Task: estimate the HSE06+SOC result for the GaAsP (P fraction 0.125)/InAlP (In fraction 0.625) interface, pseudomorphic on GaAs(001).
Answer: ΔEc (In0.625Al0.375P relative to GaAs0.875P0.125) 0.217 eV, ΔEv (GaAs0.875P0.125 relative to In0.625Al0.375P) 0.567 eV, calculated energy gap of GaAs0.875P0.125 1.401 eV and calculated energy gap of In0.625Al0.375P 2.185 eV

Q: What does r2SCAN+rVV10 give for cubic Rb3AuO(110) on cubic CdTe(110)?
A: The interfacial work of separation is 0.22 J m-2, the shortest interfacial contact distance is 3.47 Å and the interface dipole is -2.20 eV.

Task: estimate the r2SCAN+rVV10 result for tetragonal Ca4Sb2O(001) on hexagonal GaN(10-10).
Answer: interfacial work of separation 1.03 J m-2, shortest interfacial contact distance 2.33 Å and interface dipole -0.64 eV

Task: estimate the r2SCAN+rVV10 result for P4/nmm WO3(001) on I-42m Cu2ZnGeS4(001).
Answer: interfacial work of separation 0.48 J m-2, shortest interfacial contact distance 1.97 Å and interface dipole 1.79 eV